| Formula | Space group | Case | Functional | Remark | Formation enthalpy [eV atom⁻¹] |
|---|---|---|---|---|---|
| TiW2 | Fmmm, No. 69 | - | GGA-PBEsol | - | -0.03 |
| RuWO5 | Amm2, No. 38 | - | GGA-PBEsol | - | -1.62 |
| TiMoSi2 | Pmn21 | - | GGA-PBEsol | - | -0.59 |
| La2YScO6 | R3 | - | r²SCAN | doubtful: it includes the strain energy of another functional's geometry | -3.82 |
| Cd3ZnSe4 | P3m1 | - | PET-MAD-S 1.6 (machine-learned potential) | - | -0.77 |
| CoNi3GeSi3 | Imm2, No. 44 | - | AM05 | doubtful: it includes the strain energy of another functional's geometry | -0.50 |
| SnSiGe | Cm | - | GGA-PBE | - | 0.08 |
| ordered Sc0.25Ga0.5Al0.25N | P2/m, No. 10 | - | MACE-MPA-0 (machine-learned potential) | - | -0.77 |
| Hf5Al2C3 | R-3m, No. 166 | - | rVV10 | doubtful: it includes the strain energy of another functional's geometry | -0.73 |
| CdSnAsP | Cc, No. 9 | - | r²SCAN | - | -0.19 |
| ScBiSb2Te6 | Cm, No. 8 | - | PET-OMAD-S+D3(BJ) (machine-learned potential) | - | -0.40 |
| Al3GaTe2SeS | - | sheet | PET-OMAD-S+D3(BJ) (machine-learned potential) | - | -0.32 |
| Pt3SeS5 | R3, No. 146 | 2D slab, 1-layer slab | PBE+D3(BJ) | - | -0.31 |
| Ti2TaNi2PdGe3 | Amm2, No. 38 | - | PET-OMat-S (machine-learned potential) | - | -0.55 |
| silver metaantimonate | P4/mbm, No. 127 | - | GGA-PBE | doubtful: it includes the strain energy of another functional's geometry | -0.78 |
| In3Al2As2P3 | Cm | - | LDA | doubtful: it includes the strain energy of another functional's geometry | -0.32 |